DFT results

PET-OMAD-S (machine-learned potential) gives the Br1 Mg2 P1 (11-20) surface in R3m (16.9 Å film) a γ_surf of 0.38 J/m^2.

PBE gives the NaCl-type AlAs (001) surface (13.3 Å film) a γ_surf of 0.39 J/m^2.